Simulation summary

KAg2RhCl8 (space group P-1, #2) / r²SCAN+rVV10 / theoretical band gap 0.07 eV
CsKNpCl6 (space group P-31c) / HSE / theoretical band gap 3.57 eV
Ag7Zr6F31 (space group R-3, #148) / HSE / theoretical band gap 4.87 eV
Li5MnH8 (space group Cmmm) / HSE / theoretical band gap 2.85 eV
AgICl2 (space group C2/m, #12) / HSE / theoretical band gap 1.69 eV
KPrTe4 (space group P4/nbm, #125) / GW (G0W0 from r²SCAN) (remark: 4f levels left out) / theoretical band gap 1.14 eV
Pd4CuAl3 (space group P4/mmm) / r²SCAN / theoretical band gap 0.00 eV
FeIr7 (space group Fm-3m, #225) / r²SCAN / theoretical band gap 0.00 eV